First-principles data

C10H16CdN6NiO2 (C2/c, no. 15) was studied in r2SCAN+rVV10, where its average partial charge on cadmium by Bader partitioning equals 1.35 e, its average partial charge on nickel by Bader partitioning equals 0.77 e, its average partial charge on carbon by Bader partitioning equals 0.62 e, its average partial charge on oxygen by Bader partitioning equals -1.14 e, its average partial charge on nitrogen by Bader partitioning equals -1.33 e and its average partial charge on hydrogen by Bader partitioning equals 0.12 e.